1. Fe2Co in P-6m2, (11-20) surface, 3.6 Å film: PBEsol largest local magnetic moment (spin contribution) 2.905 Bohr magnetons
2. Sc7Cl12 in No. 148, In atom occupying a Sc lattice site (InSc) (6-fold site), 1 in 14: HSEsol electronic density of states near the Fermi level (within about 0.4 eV) 0.243 states/eV per atom
3. Cr4GeC2As in P-6m2, (11-20) surface, 4.4 Å film: PBEsol electronic density of states near the Fermi level (within about 0.2 eV) 0.779 states/eV per atom, spin polarisation in the vicinity of the Fermi level 21.92 %, largest local magnetic moment (spin contribution) 0.965 Bohr magnetons
4. ScZrRuAg (110) surface in No. 99, 4.5 Å film: PBEsol WF 3.71 eV
5. TiNi in No. 63: r²SCAN E_form -0.39 eV per atom [measured: TiNi (phase not stated): formation enthalpy = -15.9 kcal/mol (298 K)]
6. InGa3Te10 in No. 8: HSE06+D3 atomic volume 33.5 Å³/atom
7. MgSc2Ni in No. 123, Pb atom occupying a Mg lattice site (PbMg), 1 in 8: PBEsol energy of substitution -1.21 eV
8. La5Se4S (110) surface in No. 139, 9.0 Å film: HSE06 (remark: doubtful) WF 2.16 eV
9. Hf2PdSi2 in No. 71: PBEsol electronic density of states near the Fermi level (within about 0.4 eV) 0.531 states/eV per atom
10. Hf6Ta4AlGaC4 in No. 8: r²SCAN electronic density of states near the Fermi level (within about 0.4 eV) 0.532 states/eV per atom
11. ZrPtIn5 in No. 123, Cu atom occupying a Pt lattice site (CuPt), 1 in 4: PBEsol (remark: doubtful) energy of substitution 1.58 eV
12. AsP2S6 in No. 162: rev-vdW-DF2 atomic volume 19.1 Å³/atom
13. NbCrTe5 (010) surface in No. 11, 9.6 Å film: r²SCAN WF 5.02 eV
14. AgGe2As3 in No. 9: r²SCAN cell parameter a 7.021 angstrom, unit-cell parameter b 12.30 angstrom, c 6.984 angstrom, mass per unit volume 5.535 g/cc, average nearest-neighbor distance 2.447 angstrom, β angle of the conventional unit cell 108.0 °
15. CaY2ZrO6 in No. 146, Ti atom occupying an Y lattice site (TiY) (site 2 of 2), 1 in 8: optB88-vdW M_tot per cell 1 Bohr magnetons, largest local magnetic moment (spin contribution) 0.772 Bohr magnetons
16. Ag2CuSnTe4 in No. 121: HISS calculated E_gap 0.00 eV